Calculated properties

ωB97M-V/SMD//B3LYP-D4 with 12 explicit outer waters run on aqueous [Y(H3SiO4)(OH)(H2O)6]⁺, square antiprismatic, singlet, ligand bound by 1 O, protonated at O ×3; ligand, in any protonation state: silicate finished: total IAO charge on the outer water molecules = 0.28 e
PBEsol on HSE06 geometries run on α-Ge, C_Ge–Va_Ge pair, at the measured lattice, charge -3, spin 1/2, about Cs symmetry, nucleus: Ge with 1 C at 1.99 Å and 3 Ge at 2.49 to 2.51 Å, 1.99 Å from the atom with the most spin, mean of 3 alike (remark: the isotropic part lacks core polarization) finished: isotropic ⁷³Ge hyperfine constant = 5.36 MHz, uniaxial part (A∥ − A_iso)/2 of the Ge-73 hyperfine tensor = -0.06 MHz
r²SCAN+rVV10 run on isolated slab with 6 metal-atom layers built from bulk ferroelectric Pca21 HfO2 in the (100) orientation, P along c, 1×2 supercell, clean faces, 1 Zr_Hf per 51 Å² cell, dopants in the subsurface cation layer (remark: not checked against measurements; the k-mesh can miss a band edge) finished: ionization energy of the surface near the dopants = 7.63 eV, ionisation energy of the far face = 7.67 eV, electron affinity of the surface near the dopants = 3.37 eV, far-side electron affinity = 3.40 eV, computed band gap (counting any surface states) = 4.27 eV
r²SCAN molecular dynamics run on clean Cu(111) + 6.1 F/nm², recoil ejection of F from the surface, T = 0 K, cell area A = 0.66 nm², E_recoil = 4.32 eV, outward and ⊥ surface, outermost F bound to 3 substrate Cu atoms, single trajectory finished: instantaneous Ek of F in the surface-normal direction at 8.32 fs = 3.54 eV, instantaneous Ek of F in the surface-normal direction at 18.15 fs = 2.30 eV, instantaneous Ek of F in the surface-normal direction at 28.29 fs = 1.50 eV, instantaneous Ek of F in the surface-normal direction at 43.67 fs = 0.95 eV, instantaneous Ek of F in the surface-normal direction at 62.07 fs = 0.75 eV
hybrid DFT (HSE06) run on YAG (Al5O12Y3), point defect Ir_Y finished: lowest stable defect charge state = -2 e
HISS + transition-state theory with a kT/h prefactor run on silicon dangling bond back-bonded to three oxygen atoms near the interface of SiO2 with Si0.5Ge0.5(001) coherently strained to Si, 3.6 Å into the amorphous SiO2 from interface 2, total charge 0, reaction: Si-F + H2O → Si-OH + HF (remark: one path at one site in one model; not checked against measurements) finished: base-10 logarithm of the zero-point-corrected forward rate in s⁻¹ at 125 °C = -3.0, base-10 logarithm of the zero-point-corrected forward rate in s⁻¹ at 400 °C = 3.7
r²SCAN on HSE06 geometries run on hafnon (HfO4Si), La_Hf–H_i pair, charge +2, spin 1, about C1 symmetry, nucleus: Si with 4 O at 1.60 to 1.65 Å, 1.65 Å from the atom with the most spin (remark: the defect's images may have set the spin's place) finished: ∫(ρ↑ − ρ↓) dV over the atom's Voronoi cell = -0.009 electrons
RPBE-D3//r²SCAN+rVV10 run on MoO2Cl2/GaN(0001), H on 3/4 of the outermost Ga atoms, coverage 0.95 per nm², reacted: MoO2HCl2 (with H from the surface, on Ga and H) (remark: not checked against measurements; the slab has an unscreened polarization field; other products may be lower) finished: adsorption energy with surface reaction, referenced to the gas-phase molecule (exothermic negative) = -1.35 eV